Yb6Cl13 (C2/c): calculated and measured properties

### Density
| source | value | notes |
|---|---|---|
| DFT-r2SCAN | 5.39 g/cm³ | calculated |
| lab | 5.34 g/cm³ | X-ray density |